H at the Σ5 symmetric tilt grain boundary on the (210) plane with [001] tilt axis in fcc Ir, one solute atom per 0.83 nm² by DFT (PBEsol) (remark: the same calculation in r2SCAN missed its lab check) => minimum segregation energy over all sites, relative to an interstitial site in bulk Ir (negative if bound) -0.88 eV
B at the Ir(111)/Ti(0001) coincidence interface, one solute atom per 1.02 nm², matched at 16:13 surface cells, rotated by 13.9°, Ti strained by 2.7% and 2.7% by DFT (PBEsol) (remark: not checked against measurements; an idealized interface, with no sites tried inside the Ti; the interface's composition is only metastable) => minimum segregation energy over all sites, relative to an interstitial site in bulk Ir (negative if bound) -1.54 eV
interfacial C in the Ir(111)/N-TiN(111) coincidence interface (N-terminated TiN), one solute atom per 1.02 nm², matched at 16:13 surface cells, rotated by 13.9°, TiN strained by 0.8% and 0.8% by RPBE (remark: not checked against measurements; an idealized interface, with no sites tried inside the TiN) => minimum segregation energy over all sites, relative to an interstitial site in bulk Ir (negative if bound) -1.27 eV
N at the coincidence interface of Ir(111) with O-terminated α-quartz SiO2(0001), one solute atom per 0.83 nm², matched at 13:4 surface cells, rotated by 13.9°, SiO2 strained by -0.4% and -0.4% by RPBE (remark: not checked against measurements; an idealized interface, with no sites tried inside the SiO2; the partner has distorted) => minimum segregation energy over all sites, relative to an interstitial site in bulk Ir (negative if bound) -1.88 eV
C segregant at the coincidence interface between Ir(111) and β-Si$_3$N$_4$(0001), one solute atom per 1.60 nm², matched at 25:3 surface cells, rotated by 30°, Si3N4 strained by 3.2% and 3.2% by r2SCAN meta-GGA (remark: not checked against measurements; an idealized interface, with no sites tried inside the Si3N4) => minimum segregation energy over all sites, relative to an interstitial site in bulk Ir (negative if bound) -2.72 eV
H segregant at the N-terminated Ir(111)/WC-type TaN(0001) coincidence interface, one solute atom per 1.02 nm², matched at 16:13 surface cells, rotated by 13.9°, TaN strained by 2.7% and 2.7% by RPBE (remark: not checked against measurements; an idealized interface, with no sites tried inside the TaN) => minimum segregation energy over all sites, relative to an interstitial site in bulk Ir (negative if bound) -1.08 eV